Calculated properties

a (111) superlattice of rock-salt MgO and BeO (3 and 1 cation planes in turn, stress-free, space group C2/m, pseudocubic axes a ≤ b ≤ c, single domain at 0 K and fixed strain) was studied in PBEsol (remark: not checked against measurements; the rock-salt cell is probably only metastable; r2SCAN+rVV10 misses the rise in permittivity seen in real (Be,Mg)O films), where its smallest eigenvalue of the static dielectric tensor equals 8.86, its middle eigenvalue of the static dielectric tensor equals 12.1 and its highest principal value of the static permittivity tensor equals 13.6.
rutile TiO2 with 4 Al for Ti and 2 O vacancies in 12 formula units (lowest arrangement found, stress-free, space group Pmma, the ideal rutile cell's axes a ≤ b, single domain at 0 K and fixed strain) was studied in PBEsol (remark: the same calculation in r2SCAN+rVV10 missed its lab check; undoped rutile TiO2 comes out much too soft), where its smallest eigenvalue of the static dielectric tensor equals 17.0, its middle eigenvalue of the static dielectric tensor equals 24.4 and its highest principal value of the static permittivity tensor equals 45.0.
Within r2SCAN+rVV10 with PBEsol's Born charges and ε∞, anatase-type TiO₂ doped with 2 Ti-site Y and 2 O-site Cl per 8 formula units (lowest-energy config. found, stress = 0, SG P1̄, ideal anatase axes, a ≤ b, single domain, const. strain, T = 0 K) (remark: this method missed its lab check; functionals give different forms of the anatase cell) is found to have a smallest eigenvalue of the static dielectric tensor of 15.1, a middle eigenvalue of the static dielectric tensor of 26.5 and a highest principal value of the static permittivity tensor of 53.9.
SrTiO₃ (perovskite, 4 f.u. cell, 3 Ba in place of Sr) (lowest arrangement found, (111) film at +2% biaxial strain, space group Pm, pseudocubic axes a ≤ b ≤ c, single domain at 0 K and fixed strain) was studied in LDA (remark: the same calculation in r2SCAN+rVV10 missed its lab check; for one orientation of the dopants; the cell is polar, so this may be a frozen ferroelectric's response; omits the quantum motion that keeps real SrTiO3 non-polar), where its smallest eigenvalue of the static dielectric tensor equals 38.4, its middle eigenvalue of the static dielectric tensor equals 62.0 and its highest principal value of the static permittivity tensor equals 92.1.
Within r2SCAN+rVV10 with PBEsol's Born charges and ε∞, rutile TiO2 with 2 Ga for Ti and 1 O vacancy in 8 formula units (lowest arrangement found, (110) film at -2% biaxial strain, space group Cm, the ideal rutile cell's axes a ≤ b, single domain at 0 K and fixed strain) (remark: this method missed its lab check; for one orientation of the dopants; undoped rutile TiO2 comes out much too soft) is found to have a smallest eigenvalue of the static dielectric tensor of 34.2, a middle eigenvalue of the static dielectric tensor of 38.3 and a highest principal value of the static permittivity tensor of 123.
Y/Al co-doped SrTiO₃ perovskite (6 Y replacing Sr and 6 Al replacing Ti per 8 f.u.) (one quasi-random cell, stress-free, space group Pm, pseudocubic axes a ≤ b ≤ c, single domain at 0 K and fixed strain) was studied in LDA (remark: the same calculation in r2SCAN+rVV10 missed its lab check; omits the quantum motion that keeps real SrTiO3 non-polar), where its smallest eigenvalue of the static dielectric tensor equals 19.8, its middle eigenvalue of the static dielectric tensor equals 22.1 and its highest principal value of the static permittivity tensor equals 24.6.
Within LDA, a TiO₂/HfO₂ superlattice (anatase structure, (001) orientation) (3 and 1 cation planes in turn, stress-free, space group P-421m, the ideal anatase cell's axes a ≤ b, single domain at 0 K and fixed strain) (remark: the same calculation in r2SCAN+rVV10 missed its lab check; functionals disagree on whether it's polar) is found to have a smallest eigenvalue of the static dielectric tensor of 19.6, a middle eigenvalue of the static dielectric tensor of 700 and a highest principal value of the static permittivity tensor of 700.
(In, V) co-doped rutile TiO₂ with 1 In and 1 V on Ti sites in 8 formula units (lowest in energy of the configurations sampled, zero-stress P1 structure, undistorted rutile axes a ≤ b, monodomain at 0 K with strain held fixed) was studied in LDA (remark: the same calculation in r2SCAN+rVV10 missed its lab check; the cell is polar, so this may be a frozen ferroelectric's response; undoped rutile TiO2 comes out much too soft), where its smallest eigenvalue of the static dielectric tensor equals 49.8, its middle eigenvalue of the static dielectric tensor equals 61.4 and its highest principal value of the static permittivity tensor equals 73.1.